Crystal	Space group	Functional	Result
Al2SeS	R3m	SevenNet-0+D3(BJ) (machine-learned potential)	elastic constant C44 5.42 GPa
LuSiGeNbO8	I-4m2	DFT-LDA	elastic constant C44 94.21 GPa; ν_H 0.312; aggregate compressional wave velocity V_P 7.495 km s⁻¹; polycrystalline transverse sound velocity 3.919 km s⁻¹; Debye temperature Θ_D from the average sound velocity 587.9 K